| compound | symmetry | system | functional | remark | result |
|---|---|---|---|---|---|
| monoclinic B2NP | #8 | substitutional sulfur on the nitrogen site (S_N) (site 2 of 3), 1 in 6 | revPBE+D3(BJ) | doubtful: it includes the strain energy of another functional's geometry | substitution energy 1.85 eV |
| monoclinic S8Ti3Zr | #10 | - | PBE+rVV10L | - | density of states within about 0.4 eV of the Fermi level 0.185 states/eV per atom |
| Cd2Zn3Se4Te | Imm2 | (100) surface, 8.5 Å film | PBE | - | ionization energy 5.51 eV |
| orthorhombic OPt3S5Zn | #38 | - | PBE | - | density 7.537 g/cm³; mean distance to the nearest neighbour 2.248 Å; lattice constant a 3.622 Å; lattice constant b 8.174 Å; lattice constant c 12.30 Å; mean distance from O to its 3 nearest neighbours 2.124 Å |